DFT results

* aqueous-phase [In(H<sub>2</sub>PO<sub>4</sub>)<sub>3</sub>(H<sub>2</sub>O)<sub>3</sub>], octahedral, singlet, ligand bound by 3 phosphoryl O, protonated at phosphoryl O ×6; ligand, in any protonation state: phosphate: ωB97M-V/SMD//B3LYP-D4 with no outer waters lowest Wiberg bond order from In to the ligand's phosphoryl O 0.39, highest Wiberg bond order from In to the ligand's phosphoryl O 0.41, lowest Wiberg bond order from In to water 0.28, highest Wiberg bond order from In to water 0.31
* B4 zinc oxide, P-on-O substitution, net magnetization 1 μB (q = 0), 0 μB (q = -1): HISS (remark: such values missed their lab check) vertical emission energy if radiative (electron capture at charge 0) 0.36 eV, vertical photoionization energy (electron release from charge -1) 1.84 eV, vertical emission energy if radiative (hole capture at charge -1) 1.62 eV, vertical photoionization energy (hole release from charge 0) 3.10 eV
* Zn(C<sub>2</sub>H<sub>5</sub>)<sub>2</sub>(ads) → Zn(C<sub>2</sub>H<sub>5</sub>)(ads) + C<sub>2</sub>H<sub>5</sub>(ads) on F-covered Rh(111), initial F coverage 9.9 atoms nm⁻², slab area 1.01 × 10⁻¹⁴ cm² per cell: rev-vdW-DF2 (remark: this method missed its lab check on clean surfaces' barriers; only an estimate, as no saddle converged; a reactant or product has no intact minimum) energy of the transition state relative to the gas-phase reactant -2.83 eV
* w-aluminum nitride, Au-on-Al substitution, charge +1, spin 3/2, about C3v symmetry, nucleus: Al with 4 N at 1.88 to 1.89 Å, 3.14 Å from the atom with the most spin, mean of 3 alike: r2SCAN on HSE06 geometries quadrupole coupling eQVzz/h of ²⁷Al 3.41 MHz, net spin on the atom (in its Voronoi cell) 0.004 electrons
* Sn_2/β-Si<sub>3</sub>N<sub>4</sub>(0001) (bare surface), lowest-energy structure found, unreacted with the surface: PBEsol (remark: the same calculation in r2SCAN+rVV10 missed its lab check; the surface is metastable, as it has a lower form) binding energy per atom against isolated adatoms (positive if bound) 0.23 eV, energy to detach one atom as an isolated adatom 0.45 eV
* dissociation of adsorbed SiH<sub>3</sub>N(CH<sub>3</sub>)<sub>2</sub> into adsorbed N(CH<sub>3</sub>)<sub>2</sub> and SiH<sub>3</sub> on Ni/Si-terminated NiSi(111) with 0.6 1,4-diisopropyl-1,4-diazabutadiene (iPr-dad) per nm² already adsorbed, 1.54 nm² cell, iPr-dad: 1,4-diisopropyl-1,4-diazabutadiene: harmonic transition-state theory on rev-vdW-DF2 (remark: this method missed its lab check on clean surfaces' barriers; may be too fast, as any rise to the separated fragments isn't counted) log10 of the reaction probability per collision from the gas (300 °C, if the layer doesn't block it) 0.0
* wurtzite AlN co-doped with Mg (8.33% of cation sites) and Ti (8.33% of cation sites), film orientation (0001), +2% biaxial strain, single quasi-random Al<sub>40</sub>Mg<sub>4</sub>Ti<sub>4</sub>N<sub>48</sub> supercell, lowest unconstrained path located for switching 48 formula units: PBEsol (remark: not checked against measurements) switching barrier 68.7 meV per formula unit
* diamond cubic silicon (#227), defect pair of a substitutional Bi impurity and the Si self-interstitial, charge 0, spin 1/2, about Cs symmetry, nucleus: Si with 4 Si at 2.33 to 2.41 Å, 3.22 Å from the atom with the most spin, mean of 2 alike: PBEsol on HSE06 geometries net spin on the atom (in its Voronoi cell) 0.019 electrons
* zircon-type hafnium silicate, vacancy-assisted diffusion of substitutional C on O sites, path: the lowest for long-range travel along one line, charge -2: HSE06 (remark: a rival form or path lies close; not checked against measurements) migration volume (positive if pressure raises the barrier) 7.4 Å³, slope of the migration barrier with tensile biaxial strain in the (001) plane -56 meV/%, slope of the migration barrier with tensile strain under uniaxial stress along [100] (minimum over orientations) -46 meV/%, slope of the migration barrier with tensile strain under uniaxial stress along [100] (maximum over orientations) -7 meV/%
* adsorbate-free α-Al<sub>2</sub>O<sub>3</sub>(0001), band of the symmetric Si-C stretch of CH3 bonded to Si (mixed with the Al-O stretch of O bonded to three Al and Si; one mode per cell) at the reacting site after the step SiMe3Cl → SiMe3* + Cl*, computational cell 1.4 nm² in area: PBEsol (remark: other bonds also changed, which the equation doesn't show; the product may have lower forms) mean length of the stretching bonds 1.891 Å
* β-gallium oxide, defect pair of a F-on-O substitution and a Fe-on-Ga substitution, charge +1, spin 5/2, on the O site with 3 Ga at a mean 1.91 Å and the Ga site with 6 O at a mean 2.00 Å, about C1 symmetry, nucleus: Fe with 5 O at 1.93 to 2.10 Å and 1 F at 2.19 Å, part of the defect and with the most spin: PBEsol on HSE06 geometries (remark: transition-metal guests' couplings missed their lab check; the orbital term is left out, and may be large) isotropic ⁵⁷Fe hyperfine coupling a -15.2 MHz, axial ⁵⁷Fe hyperfine coupling b (A∥ = a + 2b) 0.26 MHz
* zincblende indium phosphide, defect pair of a Se-on-P substitution and a missing In atom, minimum-energy configuration at every charge state: DD-r2SCAN relaxation volume (charge -1, Fermi level at the valence band top) -10.5 Å³, relaxation volume (charge -1, Fermi level at the conduction band bottom) -24.5 Å³, slope of the formation energy with tensile biaxial strain in the (001) plane (charge -1, Fermi level at the valence band top, minimum over orientations) 31 meV/%, slope of the formation energy with tensile biaxial strain in the (001) plane (charge -1, Fermi level at the valence band top, maximum over orientations) 48 meV/%, slope of the formation energy with tensile strain under uniaxial stress along [110] (charge -1, Fermi level at the valence band top, minimum over orientations) 6 meV/%, slope of the formation energy with tensile strain under uniaxial stress along [110] (charge -1, Fermi level at the valence band top, maximum over orientations) 38 meV/%
* an As vacancy near the interface of HfO2 on GaAs(110), 0.9 Å into the GaAs from interface 1, the upper (110) face of GaAs against HfO2, at a site bonded to 3 Ga + 1 Hf: HSE06 (remark: one site in one model; a metastable level; the defect moves or rebonds away from this site; includes a wider rearrangement of the stack; not converged with the cell's size; this method missed its lab check; includes rebonding) vertical level above valence band of GaAs (charge -2 to -3) 1.23 eV, relaxation energy after the vertical transition (charge -2 to -3) 0.27 eV, vertical level above valence band of GaAs (charge -3 to -2) 0.68 eV, relaxation energy after the vertical transition (charge -3 to -2) 0.28 eV, mass-weighted displacement ΔQ between the charge states (-2/-3) 3.8 amu^½ Å
* HZO (#7), defect pair of a La-on-Zr substitution and H in an interstitial position, polar orthorhombic phase, Hf and Zr in alternate (001) planes, charge 0, C1 symmetry, atom: the defect's H, with 1 O, 1 Hf, 1 Zr and 1 La as neighbours: r2SCAN distance H···O (to the nearest acceptor that the O-H faces) 1.91 Å, distance O···O (to the nearest acceptor that the O-H faces) 2.61 Å, angle O-H···O (to the nearest acceptor that the O-H faces) 127 degrees
* monoclinic hafnium oxide, defect pair of a Ca-on-Hf substitution and Li in an interstitial position, charge -1, atom: Ca with 7 O at 2.22 to 2.41 Å and 1 Li at 2.33 Å, part of the defect: r2SCAN ΔSCF (remark: such values missed their lab check, which had only other elements) core-level Ca 2p binding-energy shift (relative to Ca on Hf's site at charge -2) 0.23 eV, initial-state part of the Ca 2p shift (relative to Ca on Hf's site at charge -2) 0.36 eV, final-state (screening) part of the Ca 2p shift (relative to Ca on Hf's site at charge -2) -0.13 eV
* cubic tungsten mononitride (#221), Ta dissolved, element-rich limits at μ<sub>i</sub> = μ<sub>i</sub>(pure element) or where a vacancy formation energy reaches zero, other compounds neglected: optB86b-vdW on r2SCAN geometries (remark: not checked against measurements) equilibrium activation energy of diffusion as an interstitial, from its most stable site (W-rich) 7.81 eV, equilibrium activation energy of diffusion as an interstitial, from its most stable site (N-rich) 8.90 eV
* amorphous In-Ga-O with In:Ga = 3:1, In atom (bonded to 6 O; 3.01 Å from the defect) at an O vacancy with one H 2.3 Å away (charge -1; as H on metal; the missing O was bonded to 4 In; the metals nearest to the vacant site are Ga at 1.6 Å, In at 2.2 Å, In at 2.3 Å, In at 2.6 Å and In at 3.7 Å): HSE06 on r2SCAN geometries (remark: such values missed their lab check, which had only other elements; a learned potential made the glass; it may ionize in a larger cell; metals trap two of the electrons, and in HSE06 such forms are almost never as stable as charge +1) quadrupole coupling C_Q of ¹¹⁵In 231 MHz
* an O vacancy near the interface of HfO2 on GaN(0001), 2.5 Å into the amorphous HfO2 from interface 1, the Ga face, (0001), of GaN against HfO2, total charge +1, reaction: H in the O vacancy → the vacancy + H on a nearby anion: HSE06 + transition-state theory with a kT/h prefactor (remark: one path at one site in one model; not checked against measurements) log10 of the zero-point-corrected forward rate per second (at 125 °C) -16.2, log10 of the zero-point-corrected forward rate per second (at 400 °C) -4.1
* tetragonal tungsten disilicide (#139), unsupported 4.09-nm-thick nanosheet with (110) faces, made, 18-layer slab: r2SCAN relaxed interlayer spacing (layers 1 and 2 from the top) 2.247 Å, relaxed interlayer spacing (layers 2 and 3 from the top) 2.275 Å, relaxed interlayer spacing (layers 3 and 4 from the top) 2.270 Å
* gas-phase protolysis Nb(N(CH3)2)5 + CH3CH(CH3)OH → Nb(CH3CH(CH3)O)(N(CH3)2)4 + HN(CH3)2: ωB97M-V//ωB97X-D3(BJ) Eckart tunneling factor at the highest transition state (100 °C) 1, Eckart tunneling factor at the highest transition state (200 °C) 1, Eckart tunneling factor at the highest transition state (300 °C) 1, Eckart tunneling factor at the highest transition state (400 °C) 1
* MgZnO<sub>2</sub>:Si (space group Pmc2₁) with Si substituting 12.5% of Zn, [Si_Zn] = 2.6×10²¹ cm⁻³, ordered alloy, periodic neutral dopants, undoped r2SCAN lattice parameters, site sym. m, w/o SOC: TASK on r2SCAN geometries (remark: not checked against measurements; the host is distorted throughout the cell; one dopant per cell can't show mixed charge states) number of free carriers per dopant in the host's bands 0.00
* amorphous SiO<sub>2</sub> on an amorphous InGaZnO<sub>4</sub> substrate, O vacancy with added N (charge 0; spin moment 1 μB; 1.3 Å into the amorphous InGaZnO4 from the interface; nearest its centre are N at 0.0 Å, Ga at 1.9 Å and In at 2.2 Å) in a stack: PBEsol on HSE06 geometries (remark: atoms' shifts narrowly missed their lab check; one small model of the interface) initial-state O 1s binding-energy shift caused by the defect (one atom 3.4 Å from the defect's centre) 0.06 eV, initial-state Zn 2p binding-energy shift caused by the defect (one atom 3.5 Å from the defect's centre) 0.09 eV
* N<sub>2</sub>H<sub>4</sub>* → 2 NH<sub>2</sub>* reaction on the (111) facet of Ir carrying 1.2 EtCp ligands per nm², slab area 1.61 × 10⁻¹⁴ cm² per cell: rev-vdW-DF2 (remark: this method missed its lab check on clean surfaces' barriers) activation barrier from the adsorbed reactant 0.34 eV, reverse activation barrier from the separately adsorbed products 1.41 eV
* bare Ta(110) substrate, ordered monolayer of the phosphonic acid C10H6F17O3P (R-PO(OH)2 → RPO3* + H2, R = 1H,1H,2H,2H-perfluorodecyl), coverage 2.61 molecules nm⁻², 1 per surface cell: rev-vdW-DF2 (remark: not checked against measurements) reaction energy per molecule (from the uncoated surface and the gas, negative if favourable) -4.51 eV, reaction energy per area (from the uncoated surface and the gas, negative if favourable) -11.7 eV/nm², work function of the uncoated surface 5.06 eV